Relaxed structures from a DFT study of AlH(CH3)2 adsorbed on Al-terminated θ-CuAl2(001) precovered with 2.2 hfac per nm²

They can include metastable forms and reference structures, such as a clean host or a free molecule. Learned potentials proposed many of the starting structures, and made any amorphous part.

A slab (Al81C22Cu30F24H11O8), relaxed in rev-vdW-DF2 with the first 60 atoms held:
176
Lattice="13.5152 0 0 0 13.5152 0 0 0 32.5" pbc="T T F"
Al 2.275 0.068 6
Al 5.474 0.428 6
Al 13.447 2.275 6
Al 3.131 2.635 6
Al 7.681 2.771 6
Al 10.88 3.131 6
Al 5.338 4.978 6
Al 8.537 5.338 6
Al 13.087 5.474 6
Al 2.771 5.834 6
Al 10.744 7.681 6
Al 0.428 8.041 6
Al 4.978 8.177 6
Al 8.177 8.537 6
Al 2.635 10.384 6
Al 5.834 10.744 6
Al 10.384 10.88 6
Al 0.068 11.24 6
Al 8.041 13.087 6
Al 11.24 13.447 6
Cu 0 0 7.218
Cu 9.461 1.352 7.218
Cu 5.406 2.703 7.218
Cu 1.352 4.055 7.218
Cu 10.812 5.406 7.218
Cu 6.758 6.758 7.218
Cu 2.703 8.109 7.218
Cu 12.164 9.461 7.218
Cu 8.109 10.812 7.218
Cu 4.055 12.164 7.218
Al 3.987 0.924 8.435
Al 7.186 1.284 8.435
Al 11.736 1.419 8.435
Al 1.419 1.779 8.435
Al 9.393 3.627 8.435
Al 12.591 3.987 8.435
Al 3.627 4.122 8.435
Al 6.826 4.482 8.435
Al 1.284 6.33 8.435
Al 4.482 6.69 8.435
Al 9.033 6.826 8.435
Al 12.232 7.186 8.435
Al 6.69 9.033 8.435
Al 9.889 9.393 8.435
Al 0.924 9.529 8.435
Al 4.122 9.889 8.435
Al 12.096 11.736 8.435
Al 1.779 12.096 8.435
Al 6.33 12.232 8.435
Al 9.529 12.591 8.435
Cu 0 0 9.653
Cu 9.461 1.352 9.653
Cu 5.406 2.703 9.653
Cu 1.352 4.055 9.653
Cu 10.812 5.406 9.653
Cu 6.758 6.758 9.653
Cu 2.703 8.109 9.653
Cu 12.164 9.461 9.653
Cu 8.109 10.812 9.653
Cu 4.055 12.164 9.653
Al 5.517 0.448 10.719
Al 10.964 3.121 10.717
Al 2.85 5.829 10.723
Al 8.227 8.525 10.747
Al 8.025 13.126 10.728
Al 0.396 8.033 10.85
Al 2.607 10.419 10.762
Al 5.82 10.698 10.834
Al 11.26 13.413 10.842
Al 2.277 0.064 10.914
Al 0.012 2.271 10.865
Al 3.138 2.608 10.857
Al 7.697 2.778 10.905
Al 5.418 4.978 10.861
Al 8.543 5.326 10.871
Al 13.078 5.469 10.908
Al 10.762 7.696 10.866
Al 4.983 8.158 10.916
Al 10.399 10.875 10.887
Al 0.04 11.281 10.887
Cu 9.51 1.383 12.098
Cu 5.468 2.764 12.147
Cu 1.359 4.071 12.148
Cu 10.831 5.44 12.117
Cu 2.698 8.122 12.117
Cu 8.099 10.863 12.073
Cu 4.107 12.229 12.062
Cu 0.071 0.034 12.185
Cu 6.767 6.725 12.208
Cu 12.173 9.533 12.181
Al 3.683 4.419 12.95
Al 6.42 12.467 12.936
Al 11.825 1.667 12.969
Al 1.26 6.392 13.031
Al 1.071 9.762 13.008
Al 9.49 12.667 13.03
Al 4.179 0.957 13.066
Al 9.514 3.657 13.077
Al 9.114 7.027 13.123
Al 4.147 9.989 13.057
Al 7.034 8.964 13.185
Al 9.84 9.627 13.34
Al 7.303 1.378 13.368
Al 1.284 1.955 13.426
Al 12.641 4.151 13.442
Al 4.481 6.977 13.435
Al 11.916 7.421 13.366
Al 2.003 12.212 13.433
Al 6.546 4.64 13.51
Al 12.411 11.822 13.452
O 2.814 1.208 14.309
O 8.095 3.873 14.304
O 13.35 6.693 14.291
O 10.715 12.037 14.303
O 10.605 7.216 14.701
O 0.304 2.103 14.94
H 6.95 8.787 14.884
C 7.769 2.599 15.011
C 10.297 10.794 15.025
O 13.262 11.332 14.969
O 5.606 4.655 15.061
C 13.034 5.461 15.084
C 2.434 13.494 15.062
F 10.149 2.599 15.224
F 1.893 5.372 15.27
Al 5.288 9.142 15.286
F 4.81 13.153 15.325
H 4.079 6.279 15.41
F 8.198 11.923 15.368
C 4.378 7.318 15.625
C 10.769 6.364 15.757
C 12.674 10.477 15.822
C 0.373 1.158 15.899
C 8.969 2.267 15.881
C 6.615 2.68 15.933
C 5.69 3.652 15.949
C 11.832 5.566 15.939
C 11.363 10.185 15.858
C 1.285 0.179 15.967
C 0.716 5.333 16.014
F 1.144 9.192 16.034
C 9.183 11.184 15.987
C 3.588 13.102 15.969
F 8.423 6.297 16.101
H 3.474 7.778 16.065
F 11.651 0.501 16.229
F 9.005 0.955 16.171
F 3.389 3.317 16.41
H 5.118 7.127 16.425
F 3.407 11.835 16.403
F 8.591 10.079 16.492
H 11.013 9.453 16.585
H 6.565 1.893 16.687
F 0.722 4.212 16.733
C 9.632 6.441 16.74
C 12.71 1.124 16.84
H 11.83 4.909 16.811
C 0.142 9.814 16.752
H 1.184 12.954 16.758
F 0.822 6.373 16.878
F 9.026 2.938 17.049
C 4.585 3.647 16.98
H 5.893 10.956 17.04
F 9.596 11.931 17.034
F 3.742 0.367 17.061
C 5.494 9.933 17.068
F 12.277 2.359 17.191
F 9.585 7.656 17.349
F 4.419 4.877 17.536
F 13.096 8.884 17.544
H 6.207 9.308 17.63
H 4.54 9.949 17.614
F 0.77 10.715 17.552
F 9.703 5.509 17.701
F 12.962 0.438 17.973
F 4.81 2.777 17.982

A slab (Al81C22Cu30F24H11O8), relaxed in rev-vdW-DF2 with the first 60 atoms held:
176
Lattice="13.5152 0 0 0 13.5152 0 0 0 32.5" pbc="T T F"
Al 2.275 0.068 6
Al 5.474 0.428 6
Al 13.447 2.275 6
Al 3.131 2.635 6
Al 7.681 2.771 6
Al 10.88 3.131 6
Al 5.338 4.978 6
Al 8.537 5.338 6
Al 13.087 5.474 6
Al 2.771 5.834 6
Al 10.744 7.681 6
Al 0.428 8.041 6
Al 4.978 8.177 6
Al 8.177 8.537 6
Al 2.635 10.384 6
Al 5.834 10.744 6
Al 10.384 10.88 6
Al 0.068 11.24 6
Al 8.041 13.087 6
Al 11.24 13.447 6
Cu 0 0 7.218
Cu 9.461 1.352 7.218
Cu 5.406 2.703 7.218
Cu 1.352 4.055 7.218
Cu 10.812 5.406 7.218
Cu 6.758 6.758 7.218
Cu 2.703 8.109 7.218
Cu 12.164 9.461 7.218
Cu 8.109 10.812 7.218
Cu 4.055 12.164 7.218
Al 3.987 0.924 8.435
Al 7.186 1.284 8.435
Al 11.736 1.419 8.435
Al 1.419 1.779 8.435
Al 9.393 3.627 8.435
Al 12.591 3.987 8.435
Al 3.627 4.122 8.435
Al 6.826 4.482 8.435
Al 1.284 6.33 8.435
Al 4.482 6.69 8.435
Al 9.033 6.826 8.435
Al 12.232 7.186 8.435
Al 6.69 9.033 8.435
Al 9.889 9.393 8.435
Al 0.924 9.529 8.435
Al 4.122 9.889 8.435
Al 12.096 11.736 8.435
Al 1.779 12.096 8.435
Al 6.33 12.232 8.435
Al 9.529 12.591 8.435
Cu 0 0 9.653
Cu 9.461 1.352 9.653
Cu 5.406 2.703 9.653
Cu 1.352 4.055 9.653
Cu 10.812 5.406 9.653
Cu 6.758 6.758 9.653
Cu 2.703 8.109 9.653
Cu 12.164 9.461 9.653
Cu 8.109 10.812 9.653
Cu 4.055 12.164 9.653
Al 5.539 0.433 10.715
Al 2.609 10.43 10.714
Al 0.101 11.257 10.728
Al 10.936 3.124 10.752
Al 8.496 5.33 10.849
Al 2.789 5.85 10.764
Al 10.707 7.72 10.773
Al 5.842 10.711 10.848
Al 11.232 13.406 10.82
Al 2.293 0.076 10.914
Al 13.499 2.271 10.85
Al 3.136 2.618 10.857
Al 7.663 2.774 10.905
Al 5.356 5.011 10.868
Al 13.083 5.484 10.883
Al 0.408 8.013 10.856
Al 4.975 8.17 10.904
Al 8.126 8.582 10.869
Al 10.378 10.859 10.925
Al 8.097 13.087 10.855
Cu 9.444 1.362 12.138
Cu 5.405 2.807 12.143
Cu 1.339 4.047 12.108
Cu 10.785 5.461 12.13
Cu 2.683 8.195 12.062
Cu 12.197 9.468 12.133
Cu 4.101 12.212 12.099
Cu 0.086 0.062 12.161
Cu 6.725 6.84 12.19
Cu 8.157 10.838 12.186
Al 1.008 9.817 12.94
Al 11.766 1.578 12.965
Al 3.595 4.402 13.029
Al 9.101 7.103 12.982
Al 4.021 9.999 13.044
Al 12.192 11.802 13.001
Al 6.418 12.485 12.973
Al 4.258 0.937 13.145
Al 9.396 3.685 13.055
Al 1.323 6.395 13.055
Al 12.548 4.077 13.204
Al 11.979 7.296 13.348
Al 7.217 1.492 13.428
Al 1.28 1.992 13.421
Al 6.468 4.764 13.447
Al 4.351 6.928 13.398
Al 1.904 12.244 13.416
Al 9.322 12.77 13.416
Al 6.948 9.125 13.459
Al 10.065 9.582 13.477
O 2.791 1.206 14.272
O 7.967 4.008 14.258
O 5.251 9.384 14.307
O 10.857 12.066 14.294
H 12.629 4.548 14.841
O 5.406 4.719 14.927
O 8.263 12.834 14.892
O 0.424 2.256 14.983
C 4.806 8.165 15.045
O 7.786 8.643 14.986
C 2.378 13.508 15.037
C 7.68 2.775 15.054
C 10.551 10.865 15.139
F 10.06 2.872 15.169
Al 13.488 5.959 15.262
H 10.952 7.824 15.265
F 2.746 9.377 15.334
F 4.753 13.359 15.251
F 12.925 10.432 15.408
C 11.822 7.196 15.53
C 1.235 0.23 15.95
C 0.423 1.3 15.921
C 8.905 2.641 15.944
C 5.525 3.776 15.881
C 5.848 7.58 15.913
C 7.165 7.837 15.868
C 8.412 11.962 15.911
C 3.553 13.159 15.937
C 6.51 2.867 15.955
F 8.928 6.277 16.026
C 3.664 8.565 15.969
C 9.393 11.059 16.034
H 11.345 6.389 16.113
C 11.753 10.727 16.074
F 3.195 3.528 16.226
H 12.407 7.834 16.209
F 6.187 11.299 16.326
F 3.508 11.875 16.327
F 11.637 1.09 16.411
F 2.995 7.467 16.387
F 9.021 1.441 16.509
H 5.485 6.871 16.655
H 1.108 13.009 16.745
H 6.484 2.126 16.756
C 8.123 7.114 16.773
F 12.01 11.866 16.754
C 12.839 1.464 16.942
F 8.974 3.566 16.924
C 4.383 3.797 16.862
H 9.341 10.367 16.872
C 7.261 11.939 16.884
F 3.667 0.402 17.044
F 11.57 9.753 16.991
H 1.498 5.06 17.145
C 0.634 5.732 17.088
F 4.046 9.245 17.07
F 6.84 13.187 17.214
F 12.707 2.757 17.326
F 4.236 5.027 17.425
F 8.969 7.965 17.412
H 0.911 6.696 17.539
H 13.332 5.292 17.681
F 7.52 6.353 17.702
F 4.521 2.908 17.858
F 7.552 11.288 18.027
F 13.032 0.721 18.051

A slab (Al81C22Cu30F24H11O8), relaxed in rev-vdW-DF2 with the first 60 atoms held:
176
Lattice="13.5152 0 0 0 13.5152 0 0 0 32.5" pbc="T T F"
Al 2.275 0.068 6
Al 5.474 0.428 6
Al 13.447 2.275 6
Al 3.131 2.635 6
Al 7.681 2.771 6
Al 10.88 3.131 6
Al 5.338 4.978 6
Al 8.537 5.338 6
Al 13.087 5.474 6
Al 2.771 5.834 6
Al 10.744 7.681 6
Al 0.428 8.041 6
Al 4.978 8.177 6
Al 8.177 8.537 6
Al 2.635 10.384 6
Al 5.834 10.744 6
Al 10.384 10.88 6
Al 0.068 11.24 6
Al 8.041 13.087 6
Al 11.24 13.447 6
Cu 0 0 7.218
Cu 9.461 1.352 7.218
Cu 5.406 2.703 7.218
Cu 1.352 4.055 7.218
Cu 10.812 5.406 7.218
Cu 6.758 6.758 7.218
Cu 2.703 8.109 7.218
Cu 12.164 9.461 7.218
Cu 8.109 10.812 7.218
Cu 4.055 12.164 7.218
Al 3.987 0.924 8.435
Al 7.186 1.284 8.435
Al 11.736 1.419 8.435
Al 1.419 1.779 8.435
Al 9.393 3.627 8.435
Al 12.591 3.987 8.435
Al 3.627 4.122 8.435
Al 6.826 4.482 8.435
Al 1.284 6.33 8.435
Al 4.482 6.69 8.435
Al 9.033 6.826 8.435
Al 12.232 7.186 8.435
Al 6.69 9.033 8.435
Al 9.889 9.393 8.435
Al 0.924 9.529 8.435
Al 4.122 9.889 8.435
Al 12.096 11.736 8.435
Al 1.779 12.096 8.435
Al 6.33 12.232 8.435
Al 9.529 12.591 8.435
Cu 0 0 9.653
Cu 9.461 1.352 9.653
Cu 5.406 2.703 9.653
Cu 1.352 4.055 9.653
Cu 10.812 5.406 9.653
Cu 6.758 6.758 9.653
Cu 2.703 8.109 9.653
Cu 12.164 9.461 9.653
Cu 8.109 10.812 9.653
Cu 4.055 12.164 9.653
Al 13.435 2.304 10.721
Al 2.861 5.816 10.699
Al 5.516 0.435 10.779
Al 3.131 2.622 10.839
Al 10.919 3.142 10.758
Al 8.528 5.289 10.838
Al 0.425 7.997 10.831
Al 8.244 8.529 10.766
Al 2.605 10.404 10.81
Al 10.399 10.899 10.789
Al 8.056 13.111 10.818
Al 11.239 13.426 10.822
Al 2.277 0.09 10.854
Al 7.677 2.745 10.934
Al 5.413 4.968 10.868
Al 13.091 5.466 10.915
Al 10.827 7.68 10.893
Al 4.98 8.174 10.901
Al 5.796 10.733 10.855
Al 0.06 11.275 10.904
Cu 13.503 0.036 12.063
Cu 9.499 1.373 12.114
Cu 1.385 4.079 12.097
Cu 2.723 8.109 12.065
Cu 8.062 10.851 12.123
Cu 4.062 12.23 12.142
Cu 5.45 2.724 12.17
Cu 10.87 5.446 12.167
Cu 6.757 6.762 12.181
Cu 12.228 9.482 12.201
Al 11.82 1.613 12.977
Al 9.476 3.673 13.047
Al 3.689 4.375 12.978
Al 9.075 7.012 13.01
Al 6.421 12.488 13.035
Al 4.016 1.016 13.11
Al 1.122 1.915 13.148
Al 1.442 6.331 13.075
Al 6.65 9.102 13.072
Al 9.877 9.539 13.119
Al 1.018 9.629 13.07
Al 9.695 12.553 13.052
Al 3.77 10.091 13.259
Al 1.773 12.336 13.298
Al 7.338 1.388 13.439
Al 12.69 4.086 13.39
Al 4.49 6.872 13.404
Al 12.218 11.747 13.361
Al 6.577 4.633 13.461
Al 12.044 7.374 13.46
O 2.494 1.296 14.245
O 8.114 3.91 14.316
O 0.033 6.565 14.302
O 5.162 9.427 14.27
O 2.366 9.881 14.56
O 13.226 11.876 14.895
C 2.116 0.015 14.973
O 5.538 4.611 14.952
C 13.144 5.323 15.029
O 11.084 7.512 14.981
C 4.833 8.195 15.049
C 7.815 2.656 15.07
F 4.5 0.19 15.298
F 10.213 2.595 15.266
F 2.001 5.184 15.305
F 7.205 8.275 15.286
C 2.531 9.068 15.661
C 13.355 12.891 15.746
C 0.899 0.217 15.803
H 6.246 11.365 15.841
C 9.027 2.373 15.949
C 5.685 3.691 15.921
C 0.794 4.915 15.92
C 11.978 5.505 15.925
C 11.105 6.527 15.892
C 3.613 8.306 15.881
H 7.292 12.822 15.936
C 3.305 13.264 15.894
C 6.664 2.775 15.991
C 6.019 8.047 15.992
F 0.188 8.978 15.99
F 3.482 11.954 16.15
F 0.745 3.585 16.184
F 8.793 6.17 16.223
F 11.032 12.679 16.221
F 3.432 3.128 16.349
F 9.036 1.09 16.363
H 7.92 11.234 16.419
C 7.021 11.878 16.434
H 0.907 0.993 16.573
F 6.103 6.841 16.553
C 1.383 9.171 16.631
H 11.858 4.744 16.698
H 6.648 2.06 16.815
H 3.61 7.689 16.783
C 12.23 13.011 16.771
C 4.551 3.674 16.917
C 9.942 6.588 16.851
F 9.113 3.154 17.048
F 6.03 8.961 16.99
F 3.272 0.377 17.088
F 0.858 5.549 17.109
F 1.317 10.404 17.19
F 12.118 0.75 17.269
F 4.208 4.917 17.328
F 9.709 7.85 17.279
F 1.467 8.271 17.625
F 12.432 12.172 17.812
F 10.106 5.802 17.933
F 4.83 2.938 18.015
Al 6.42 12.185 18.288
H 7.964 0.681 18.863
H 5.403 11.155 18.959
C 7.042 0.242 19.274
H 6.27 1.031 19.263
H 7.22 0.011 20.336

A slab (Al81C22Cu30F24H11O8), relaxed in rev-vdW-DF2 with the first 60 atoms held:
176
Lattice="13.5152 0 0 0 13.5152 0 0 0 32.5" pbc="T T F"
Al 2.275 0.068 6
Al 5.474 0.428 6
Al 13.447 2.275 6
Al 3.131 2.635 6
Al 7.681 2.771 6
Al 10.88 3.131 6
Al 5.338 4.978 6
Al 8.537 5.338 6
Al 13.087 5.474 6
Al 2.771 5.834 6
Al 10.744 7.681 6
Al 0.428 8.041 6
Al 4.978 8.177 6
Al 8.177 8.537 6
Al 2.635 10.384 6
Al 5.834 10.744 6
Al 10.384 10.88 6
Al 0.068 11.24 6
Al 8.041 13.087 6
Al 11.24 13.447 6
Cu 0 0 7.218
Cu 9.461 1.352 7.218
Cu 5.406 2.703 7.218
Cu 1.352 4.055 7.218
Cu 10.812 5.406 7.218
Cu 6.758 6.758 7.218
Cu 2.703 8.109 7.218
Cu 12.164 9.461 7.218
Cu 8.109 10.812 7.218
Cu 4.055 12.164 7.218
Al 3.987 0.924 8.435
Al 7.186 1.284 8.435
Al 11.736 1.42 8.435
Al 1.42 1.779 8.435
Al 9.393 3.627 8.435
Al 12.592 3.987 8.435
Al 3.627 4.122 8.435
Al 6.826 4.482 8.435
Al 1.284 6.33 8.435
Al 4.482 6.69 8.435
Al 9.033 6.826 8.435
Al 12.232 7.186 8.435
Al 6.69 9.033 8.435
Al 9.888 9.393 8.435
Al 0.924 9.529 8.435
Al 4.122 9.888 8.435
Al 12.096 11.736 8.435
Al 1.779 12.096 8.435
Al 6.33 12.232 8.435
Al 9.529 12.592 8.435
Cu 0 0 9.653
Cu 9.461 1.352 9.653
Cu 5.406 2.703 9.653
Cu 1.352 4.055 9.653
Cu 10.812 5.406 9.653
Cu 6.758 6.758 9.653
Cu 2.703 8.109 9.653
Cu 12.164 9.461 9.653
Cu 8.109 10.812 9.653
Cu 4.055 12.164 9.653
Al 2.838 5.832 10.74
Al 8.247 8.522 10.715
Al 2.309 0.106 10.786
Al 5.505 0.431 10.767
Al 13.464 2.304 10.814
Al 3.161 2.652 10.85
Al 10.931 3.136 10.787
Al 5.365 4.989 10.849
Al 8.53 5.319 10.818
Al 0.42 7.981 10.842
Al 0.14 11.232 10.752
Al 11.207 13.441 10.847
Al 7.693 2.782 10.867
Al 13.099 5.442 10.942
Al 10.807 7.676 10.859
Al 4.983 8.167 10.9
Al 2.714 10.382 10.874
Al 5.842 10.716 10.873
Al 10.366 10.876 10.902
Al 8.042 13.1 10.851
Cu 13.485 0.042 12.109
Cu 5.441 2.733 12.066
Cu 1.424 4.069 12.129
Cu 6.776 6.74 12.138
Cu 2.727 8.174 12.143
Cu 8.11 10.828 12.101
Cu 9.499 1.402 12.15
Cu 10.872 5.435 12.166
Cu 12.152 9.471 12.169
Cu 4.116 12.148 12.161
Al 9.377 3.748 13.046
Al 9.094 7.065 12.964
Al 0.939 9.713 13.008
Al 12.017 11.822 12.997
Al 4.127 0.922 13.144
Al 1.576 1.74 13.067
Al 11.854 1.663 13.058
Al 3.711 4.264 13.141
Al 1.464 6.341 13.095
Al 6.838 9.027 13.093
Al 1.766 12.22 13.087
Al 6.384 12.462 13.139
Al 7.214 1.497 13.3
Al 4.494 6.853 13.345
Al 9.177 12.78 13.32
Al 12.758 4.086 13.428
Al 6.438 4.633 13.395
Al 12.034 7.342 13.429
Al 9.907 9.559 13.423
Al 3.889 10.084 13.46
O 7.931 3.972 14.287
O 0.037 6.6 14.298
O 5.399 9.289 14.284
O 10.603 12.101 14.295
O 5.134 4.259 14.742
O 7.839 12.558 14.652
O 11.018 7.422 14.936
C 7.697 2.683 14.998
C 5.01 8.044 15.018
O 2.94 10.216 14.99
C 13.203 5.365 15.059
C 10.298 10.869 15.083
F 10.063 2.953 15.214
F 2.067 5.232 15.31
F 7.388 7.968 15.261
F 12.666 10.983 15.399
H 11.719 0.593 15.509
H -0.001 0.611 15.581
C 5.388 3.363 15.743
C 8.013 11.741 15.733
C 8.934 2.442 15.854
C 6.523 2.662 15.881
C 12.032 5.513 15.949
C 11.099 6.475 15.887
C 6.189 7.704 15.917
C 3.843 8.206 15.914
C 2.965 9.223 15.893
C 9.086 10.961 15.931
C 0.86 5.08 15.981
C 11.479 10.734 16.022
C 12.593 0.91 16.107
F 9.169 1.13 16.069
F 3.161 2.656 16.071
F 5.675 11.649 16.116
H 12.575 2.009 16.175
F 0.661 8.821 16.222
F 8.845 5.883 16.268
F 6.188 6.407 16.272
F 0.801 3.821 16.456
H 6.583 1.969 16.72
C 4.253 3.183 16.713
H 11.961 4.774 16.749
H 3.732 7.432 16.676
F 11.547 9.572 16.654
C 6.885 11.86 16.723
H 9.093 10.33 16.823
C 9.941 6.46 16.855
C 1.803 9.263 16.854
F 0.953 5.909 17.042
F 8.917 3.041 17.06
F 6.256 8.43 17.052
F 11.422 11.707 17.055
F 9.565 7.706 17.231
F 6.826 13.121 17.239
F 3.858 4.362 17.255
F 1.546 10.516 17.282
F 4.558 2.347 17.722
F 6.993 11.005 17.749
Al 12.453 0.069 17.901
F 1.981 8.476 17.933
F 10.203 5.752 17.973
H 9.953 0.3 18.51
H 0.234 12.865 18.486
C 10.906 0.514 19.02
H 10.892 1.589 19.267
H 10.906 13.479 19.973

A slab (Al81C22Cu30F24H11O8), relaxed in rev-vdW-DF2 with the first 60 atoms held:
176
Lattice="13.5152 0 0 0 13.5152 0 0 0 30" pbc="T T F"
Al 2.275 0.068 6
Al 5.474 0.428 6
Al 13.447 2.275 6
Al 3.131 2.635 6
Al 7.681 2.771 6
Al 10.88 3.131 6
Al 5.338 4.978 6
Al 8.537 5.338 6
Al 13.087 5.474 6
Al 2.771 5.834 6
Al 10.744 7.681 6
Al 0.428 8.041 6
Al 4.978 8.177 6
Al 8.177 8.537 6
Al 2.635 10.384 6
Al 5.834 10.744 6
Al 10.384 10.88 6
Al 0.068 11.24 6
Al 8.041 13.087 6
Al 11.24 13.447 6
Cu 0 0 7.218
Cu 9.461 1.352 7.218
Cu 5.406 2.703 7.218
Cu 1.352 4.055 7.218
Cu 10.812 5.406 7.218
Cu 6.758 6.758 7.218
Cu 2.703 8.109 7.218
Cu 12.164 9.461 7.218
Cu 8.109 10.812 7.218
Cu 4.055 12.164 7.218
Al 3.987 0.924 8.435
Al 7.186 1.284 8.435
Al 11.736 1.419 8.435
Al 1.419 1.779 8.435
Al 9.393 3.627 8.435
Al 12.591 3.987 8.435
Al 3.627 4.122 8.435
Al 6.826 4.482 8.435
Al 1.284 6.33 8.435
Al 4.482 6.69 8.435
Al 9.033 6.826 8.435
Al 12.232 7.186 8.435
Al 6.69 9.033 8.435
Al 9.889 9.393 8.435
Al 0.924 9.529 8.435
Al 4.122 9.889 8.435
Al 12.096 11.736 8.435
Al 1.779 12.096 8.435
Al 6.33 12.232 8.435
Al 9.529 12.591 8.435
Cu 0 0 9.653
Cu 9.461 1.352 9.653
Cu 5.406 2.703 9.653
Cu 1.352 4.055 9.653
Cu 10.812 5.406 9.653
Cu 6.758 6.758 9.653
Cu 2.703 8.109 9.653
Cu 12.164 9.461 9.653
Cu 8.109 10.812 9.653
Cu 4.055 12.164 9.653
Al 5.51 0.449 10.729
Al 10.964 3.12 10.712
Al 8.023 13.132 10.715
Al 3.128 2.579 10.831
Al 2.83 5.82 10.766
Al 0.378 8.027 10.848
Al 4.988 8.194 10.801
Al 8.208 8.545 10.792
Al 2.592 10.423 10.77
Al 5.82 10.729 10.825
Al 11.25 13.413 10.848
Al 2.269 0.045 10.934
Al 0.008 2.262 10.873
Al 7.706 2.781 10.913
Al 5.416 4.973 10.878
Al 8.553 5.326 10.879
Al 13.078 5.463 10.91
Al 10.754 7.697 10.866
Al 10.385 10.877 10.89
Al 0.023 11.278 10.89
Cu 9.518 1.383 12.102
Cu 10.822 5.457 12.112
Cu 2.651 8.131 12.11
Cu 8.077 10.868 12.064
Cu 4.103 12.197 12.09
Cu 0.05 0.011 12.186
Cu 5.486 2.747 12.157
Cu 1.354 4.052 12.171
Cu 6.799 6.751 12.161
Cu 12.152 9.534 12.175
Al 6.423 12.489 12.925
Al 11.83 1.656 12.993
Al 3.675 4.27 13.007
Al 1.033 9.76 13.03
Al 4.143 0.956 13.063
Al 9.619 3.629 13.125
Al 1.239 6.39 13.067
Al 4.453 6.79 13.093
Al 9.068 7.053 13.149
Al 6.678 9.065 13.11
Al 4.134 9.904 13.094
Al 9.425 12.675 13.053
Al 9.776 9.617 13.325
Al 7.324 1.399 13.392
Al 1.236 1.921 13.448
Al 12.618 4.167 13.428
Al 6.66 4.666 13.449
Al 11.859 7.443 13.383
Al 12.349 11.812 13.448
Al 1.999 12.188 13.444
O 2.772 1.189 14.31
O 8.168 3.881 14.298
O 13.303 6.717 14.281
O 10.654 12.035 14.311
O 10.568 7.2 14.726
O 0.209 1.952 14.941
C 7.779 2.639 15.032
O 5.693 4.798 14.967
C 10.221 10.787 15.014
O 13.192 11.282 14.952
C 13.016 5.476 15.067
C 2.451 13.462 15.076
F 1.881 5.567 15.211
F 10.156 2.539 15.285
F 8.163 11.992 15.32
F 4.851 13.385 15.265
C 10.755 6.351 15.78
C 12.59 10.441 15.812
C 0.351 1.04 15.925
C 8.951 2.277 15.931
C 6.608 2.806 15.923
C 5.722 3.815 15.882
C 11.827 5.559 15.943
C 11.272 10.175 15.858
C 9.062 11.147 15.937
C 3.665 13.123 15.938
C 1.317 0.113 16.004
C 0.718 5.357 15.974
F 1.038 9.129 15.991
F 8.93 0.969 16.25
F 3.417 3.409 16.175
F 8.421 6.249 16.174
F 11.626 0.414 16.333
F 8.375 10.038 16.298
F 3.677 11.814 16.271
F 0.824 4.169 16.565
H 10.915 9.457 16.596
H 6.497 2.044 16.697
C 0.056 9.757 16.729
C 4.546 3.852 16.826
H 11.847 4.904 16.817
C 9.635 6.43 16.784
H 1.272 12.908 16.821
C 12.719 1.014 16.904
F 0.77 6.303 16.934
F 3.758 0.315 17.083
F 9.019 2.972 17.082
F 9.429 11.78 17.073
F 12.328 2.258 17.273
F 4.279 5.105 17.254
F 9.583 7.662 17.361
F 13.004 8.829 17.517
F 0.706 10.644 17.526
F 9.747 5.525 17.766
F 4.709 3.063 17.906
F 13.003 0.32 18.026
H 9.753 0.419 18.851
H 11.716 11.253 18.993
H 10.376 10.174 19.416
C 11.122 10.871 19.837
C 9.885 0.525 19.938
H 10.757 1.188 20.082
H 9.014 1.059 20.345
H 11.781 10.267 20.48
Al 10.215 12.314 20.809
H 9.735 12.074 22.315
